Within DFT-r2SCAN, Fe2As3 (space group R-3c) is found to have a largest sphere-integrated spin magnetic moment of 1.75 μB, an avg. spin splitting (VBM − 1 eV to VBM) of 0.076 eV, an average spin splitting within 1 eV above the conduction band minimum of 0.045 eV, a maximum current spin polarization of 0.0 % and a total energy of the lowest non-AM ordering minus that of the lowest AM ordering of 5.9 meV per magnetic atom.
Cr4SnSe8 (space group F-43m) was studied in DFT-r2SCAN, where its K_0 equals 51 GPa.
Within DFT-r2SCAN, YMgPdGa (space group F-43m, No. 216) is found to have a DOS at E_F of 0.50 per eV per atom.
MnPd6Bi (space group P4/mmm) was studied in DFT-r2SCAN, where its rigidity modulus equals 45.3 GPa, its modulus of elasticity equals 124 GPa, its Poisson's coefficient ν equals 0.36, its density equals 11.7 g cm⁻³, its bulk modulus equals 152 GPa and its elastic anisotropy (universal index) equals 0.85.